ZnF2(110), ligand transfer F* + CCl4 → Cl* + CFCl3, which hands Cl to a top Zn atom (originally bonded to 5 F), 1.65 nm² cell; rev-vdW-DF2//r²SCAN+rVV10 (remark: r2SCAN+rVV10 missed its lab check on barriers; the saddle may be that of another motion); reaction barrier with respect to the adsorbed reactant 0.92 eV; transition-state energy relative to the separated reactants 0.35 eV; reverse activation barrier relative to the adsorbed products 1.37 eV; overall energy barrier, desorption included (largest energy rise from any state to any later state) 0.92 eV
2×1-reconstructed Ge(001), otherwise Cl-terminated, reaction F* + H* → HF(g) (recombinative desorption) at the two atoms of one dimer (Ge-F and Ge-H), 2.56 nm² cell; HSE06-D3(BJ)//r²SCAN+rVV10 with a ωB97M-V cluster correction (remark: r2SCAN+rVV10 missed its lab check on barriers); E<sub>a</sub> 1.90 eV; E<sub>a</sub>,rev (from adsorbed products) 0.93 eV
otherwise clean silicon (001)-2×1 surface with one germanium atom just beneath the site, reaction SiH3* → SiH2* + H* (decomposition of an adsorbed fragment; the group's H moves to a surface Si atom that is three or more bonds from its site) at the two atoms of one dimer (Si-SiH3 and Si-H), 2.36 nm² cell; rev-vdW-DF2//r²SCAN+rVV10 (remark: r2SCAN+rVV10 missed its lab check on barriers; a bare dimer is flat rather than buckled in some state; a spin crossing wasn't calculated; a structure isn't fully relaxed); E<sub>a</sub> 1.05 eV; reverse barrier height E<sub>b</sub>,rev 0.31 eV
clean Si(001)-2×1, strained by −1.5% in its plane, reaction Sn (adatom) + Si (top layer) → Sn (top layer) + Si (adatom) (an adatom's exchange into the top layer), 2.29 nm² cell; RPBE//r²SCAN+rVV10 (remark: not checked against measurements; a bare dimer is flat rather than buckled in some state; a spin crossing wasn't calculated; its electronic state is in doubt); E<sub>a</sub>, largest rise from a local minimum to a saddle point 1.23 eV
clean InSb(110), reaction CBr4(g) → CBr3* + Br* (dissociative adsorption; CBr3 goes to the Sb atom and Br to the In atom) at two bonded surface atoms (bare In and bare Sb), 1.80 nm² cell; HSE06-D3(BJ)//r²SCAN+rVV10 (remark: r2SCAN+rVV10 missed its lab check on barriers; its electronic state is in doubt); E<sub>a</sub>, largest rise from a local minimum to a saddle point 0.66 eV; transition-state energy relative to the separated reactants -0.16 eV; reverse barrier height E<sub>b</sub>,rev 2.37 eV
β-Si<sub>3</sub>N<sub>4</sub>(0001) terminated with 6.0 NH<sub>2</sub> and 6.0 NH groups per nm², reaction N-HfCl3* + N2H4 → N-HfCl2(NHNH2)* + HCl (co-reactant's ligand exchange; following N-H* + HfCl4 → N-HfCl3* + HCl; the grafted Hf is bonded to one N and three NH2 of the surface), 1.50 nm² cell; rev-vdW-DF2//r²SCAN+rVV10 (remark: r2SCAN+rVV10 missed its lab check on barriers; a higher saddle may lie on the way); E<sub>a</sub>, largest rise from a local minimum to a saddle point 1.12 eV
hydroxylated α-cristobalite SiO<sub>2</sub>(101) (single silanols, 4.9 OH/nm²), reaction O-AlMe(OiPr)* + H2O → O-AlMe(OH)* + iPrOH (co-reactant's ligand exchange; following O-H* + AlMe2(OiPr) → O-AlMe(OiPr)* + CH4; the grafted Al is bonded to one O and one OH of the surface), 1.63 nm² cell; HSE06-D3(BJ)//r²SCAN+rVV10 with a CCSD(T) cluster correction (remark: r2SCAN+rVV10 missed its lab check on barriers); ΔE‡ relative to the adsorbed reactants 0.46 eV; transition-state energy relative to the separated reactants -0.49 eV; activation barrier for the reverse reaction, starting from the adsorbed products 0.19 eV; overall activation energy (maximum energy increase from any state to any later state, including desorption) 1.50 eV
otherwise clean Si(001)-2×1 under −1.5% in-plane strain, reaction SiH3* → SiH2* + H* (decomposition of an adsorbed fragment; the group's H moves to a surface Si atom that is three or more bonds from its site, and its Si atom bonds to a surface Si atom that is two bonds from its site) at the two atoms of one dimer (Si-SiH3 and Si-H), 2.29 nm² cell; RPBE//r²SCAN+rVV10 (remark: r2SCAN+rVV10 missed its lab check on barriers; a bare dimer is flat rather than buckled in some state; a spin crossing wasn't calculated; its electronic state is in doubt); E<sub>a</sub> 1.40 eV; reverse barrier height E<sub>b</sub>,rev 1.62 eV
clean GaSb(110), etch step *GaCl + HCl(g) → *GaCl-Cl + H (on 1 Sb) (HCl splitting its H-Cl bond; once the site has reacted with 1 HCl), 1.58 nm² cell; RPBE//r²SCAN+rVV10 (remark: not checked against measurements; a higher saddle may lie on the way; the saddle covers only a later part of the step); reaction barrier measured from the adsorbed initial state 0.29 eV; transition-state energy relative to the separated reactants 0.20 eV
clean Ge(001)-(2×1), reaction SiH3CH3(g) → SiH2CH3* + H* (dissociative adsorption; SiH2CH3 goes to the P atom and H to the Ge atom) at the two atoms of one dimer (bare Ge and bare P), 2.56 nm² cell; RPBE//r²SCAN+rVV10 (remark: r2SCAN+rVV10 missed its lab check on barriers); activation energy with respect to the adsorbed reactant 0.53 eV; transition-state energy relative to the separated reactants 0.55 eV; reverse barrier height E<sub>b</sub>,rev 1.32 eV
non-crystalline HfO<sub>2</sub> with an adsorbate-free surface, reaction HfCl4 → HfCl3* + Cl* (dissociative adsorption), 1.19 nm² cell; rev-vdW-DF2//r²SCAN+rVV10 (remark: r2SCAN+rVV10 missed its lab check on barriers; a higher saddle may lie on the way; a lower path may exist; one patch of a glass that a learned potential made); ΔE‡ relative to the adsorbed reactants 1.12 eV
clean GaAs(110), reaction PH3(g) → PH2* + H* (dissociative adsorption; PH2 goes to the Al atom and H to the As atom) at two bonded surface atoms (bare Al and bare As), 1.35 nm² cell; r²SCAN+rVV10 (remark: this method missed its lab check on barriers); activation energy with respect to the adsorbed reactant 1.37 eV; transition-state energy relative to the separated reactants 0.37 eV; reverse barrier height E<sub>b</sub>,rev 1.10 eV